With r²SCAN, we obtain for an In atom (bonded to 6 O; 3.86 Å from the defect) at an O vacancy (charge +2; the missing O was bonded to 3 In; nearest metals In at 2.1 Å, In at 2.4 Å, In at 2.5 Å, Ga at 3.1 Å and Zn at 3.5 Å) in a-In–Ga–Zn–O with cation ratio In:Ga:Zn = 5:1:3 (remark: not checked against measurements; a learned potential made the glass; without the cell's charged background, about 0.2 eV higher per unit of positive charge; with the core hole its sign may differ) an initial-state In 1s core-level binding energy shift relative to the In average in the defect-free film of 0.10 eV and an initial-state indium 1s core-electron binding energy minus that of the same atom without the defect of 0.29 eV.
With r²SCAN, we obtain for an In atom (bonded to 4 O and 1 H; to 5 O without the defect; 2.05 Å from the defect) at an O vacancy holding two H (charge +2; as one H on metal and a hydroxyl; the missing O was bonded to 3 In and 1 Zn; nearest metals Zn at 1.9 Å, In at 2.0 Å, In at 2.3 Å, In at 2.9 Å and Zn at 3.7 Å) in a-In–Ga–Zn–O with cation ratio In:Ga:Zn = 1:1:2 (remark: not checked against measurements; a learned potential made the glass; without the cell's charged background, about 0.2 eV higher per unit of positive charge; with the core hole its sign may differ) an initial-state In 1s core-level binding energy shift relative to the In average in the defect-free film of 0.79 eV and an initial-state indium 1s core-electron binding energy minus that of the same atom without the defect of 0.57 eV.
With r²SCAN, we obtain for an In atom (bonded to 5 O; to 6 O without the defect; 2.56 Å from the defect) at an O vacancy holding one H (charge -1; as H on metal; the missing O was bonded to 3 In and 1 Ga; nearest metals In at 2.1 Å, In at 2.3 Å, Ga at 2.4 Å, In at 2.6 Å and Ga at 3.7 Å) in non-crystalline InGaZnO₄ (remark: not checked against measurements; a learned potential made the glass; metals trap two of the electrons, and in HSE06 such forms are almost never as stable as charge +1; without the cell's charged background, about 0.2 eV higher per unit of positive charge; with the core hole its sign may differ) an initial-state In 1s core-level binding energy shift relative to the In average in the defect-free film of 0.19 eV and an initial-state indium 1s core-electron binding energy minus that of the same atom without the defect of -0.17 eV.
Calculations on an In atom (bonded to 5 O; 3.71 Å from the defect) at interstitial H (charge +1; as a hydroxyl; nearest metals In at 2.7 Å, In at 2.7 Å, In at 2.8 Å, In at 3.2 Å and Ga at 3.4 Å) in amorphous In-Ga-Zn oxide (In:Ga:Zn = 2:1:1) with r²SCAN (remark: not checked against measurements; a learned potential made the glass; without the cell's charged background, about 0.2 eV higher per unit of positive charge; with the core hole its sign may differ) yield an initial-state In 1s core-level binding energy shift relative to the In average in the defect-free film of 0.37 eV and an initial-state indium 1s core-electron binding energy minus that of the same atom without the defect of 0.13 eV.